Computed values

RPBE//r²SCAN+rVV10 predicts that the reaction HI(g) → I(surface) + 1/2 H2(g) on tungsten (110) surface, bare before adsorption, with 1.2 × 10¹⁴ I atoms/cm² adsorbed (periodic surface cell, 0.85 nm² in area) (remark: r2SCAN+rVV10 missed its lab check) has an average reaction energy from zero to this coverage of -1.93 eV.

RPBE//r²SCAN+rVV10 gives the reaction HCl(g) → Cl(surface) + 1/2 H2(g) on initially bare Ru(10-10), after adsorbing 13.1 Cl per nm² (0.92 nm² cell) (remark: r2SCAN+rVV10 missed its lab check; a rebuilt layer, which a real surface needn't reach; r2SCAN+rVV10's magnetism here may be an artefact) an average reaction energy from zero to this coverage of -0.36 eV.